## Ca2CrRhO6 (#14)
r²SCAN+U results
EFG V_zz (Ca): -2.16 ×10²¹ V/m²
asymmetry parameter of the electric field gradient at Ca: 0.50
magnitude of the Ca quadrupole coupling constant: 2.14 MHz
highest zero-field quadrupole resonance frequency of the Ca nuclei: 0.446 MHz
EFG V_zz (Cr): 3.21 ×10²¹ V/m²
asymmetry parameter of the electric field gradient at Cr: 0.54

## KHC3O2 (#14)
DFT (r2SCAN) results
formation energy: -0.83 eV per atom

## IrPd5 (Cmmm)
DFT (r2SCAN) results
average Bader volume of Ir: 16.3 Å^3
average Bader volume of Pd: 14.5 Å^3

## YTiTaIr2 (#119)
DFT (r2SCAN) results
formation energy: -0.83 eV per atom